* an O vacancy with added N near the interface of amorphous Al2O3 on amorphous InGa3Zn2O8, 1.1 Å into the amorphous InGa3Zn2O8 from interface 1: DFT-HSE06 (remark: one site in one model; shallow levels aren't counted; includes a wider rearrangement of the stack; its depth differs with its charge) stable charge state at the VBM of amorphous InGa₃Zn₂O₈ 4 e, q at E_F = E_CBM of amorphous InGa₃Zn₂O₈ -1 e
* an O vacancy with added 2 H near the interface of amorphous HfO2 on amorphous InGa3Zn2O8, 6.3 Å into the amorphous InGa3Zn2O8 from interface 1: DFT-r2SCAN (remark: one site in one model; shallow levels aren't counted; the passivant doesn't stay bonded at the defect; a nearby site is lower; a lower state of another sort isn't counted; the defect moves or rebonds away from this site; includes a wider rearrangement of the stack) stable charge state at the VBM of amorphous InGa₃Zn₂O₈ 4 e, q at E_F = E_CBM of amorphous InGa₃Zn₂O₈ 2 e